Simulation summary

Cr6CaTe13O36 (No. 143) / r²SCAN / volume: 21 Å^3/atom
Cu2LaKSb2S6 (No. 31) / r²SCAN / volume: 24 Å^3/atom
ScIn(BO3)2 (R-3) / r²SCAN / volume: 10 Å^3/atom
intermetallic Ni2VPb (No. 59) / r²SCAN / volume: 17 Å^3/atom
Cd2Cs2AsTeCl (No. 107) / r²SCAN / volume: 35 Å^3/atom
Nb2Ni8TlSb2 (I4/mmm) / r²SCAN / volume: 16 Å^3/atom
Cs2H (cesium hydride) (No. 136) / r²SCAN / volume: 51 Å^3/atom
TmLuCl6 (thulium lutetium chloride) (No. 5) / r²SCAN / volume: 30 Å^3/atom